ZrNi5As [P4/mmm, #123], neutral antisite nickel on the zirconium sublattice, 28-atom cell, from the pure elements
functional: r²SCAN
ΔE_f: 2.07 eV

Pd2Au3CuSn6 [P-3m1, #164]
functional: PET-OMat-S (machine-learned potential)
Hill shear modulus: 20.44 GPa
Young's modulus E in the Hill approximation: 56.46 GPa
elastic constant C11: 94.01 GPa
elastic constant C12: 71.17 GPa
elastic constant C13: 64.35 GPa
elastic constant C33: 132.6 GPa

MnIrCoAl [F-43m], (110) surface, 8.3 Å film
functional: PBEsol+DMFT
maximum dynamically screened moment of a d shell in the paramagnetic state: 3.719 μB
largest instantaneous d-shell magnetic moment: 3.857 μB

Sr2Pt4Ga3Si [C222, #21], zinc dopant on a gallium site (4-fold site), 1 in 9
functional: r²SCAN+SOC
remark: doubtful: it includes the strain energy of another functional's geometry
energy of substitution: 0.31 eV